Calculated properties

InGaZnO4 (amorphous, low density, 5.53 g/cm³), Ga atom (neighbours O at 1.84, 1.85 and 1.89 Å; H at 1.58 Å; nearest metal Zn at 3.01 Å; 1.58 Å from the defect) at an O vacancy holding one H (charge -1; as H on metal; the missing O was bonded to 2 In and 1 Ga; nearest metals Ga at 2.0 Å, In at 2.6 Å, In at 2.9 Å, Ga at 2.9 Å and Zn at 3.3 Å) by r²SCAN (remark: such values missed their lab check; a learned potential made the glass; metals trap two of the electrons, and in HSE06 such forms are almost never as stable as charge +1; the sign means little, as η is near 1) → quadrupole coupling C_Q of ⁷¹Ga -17.1 MHz, field-gradient asymmetry η 0.97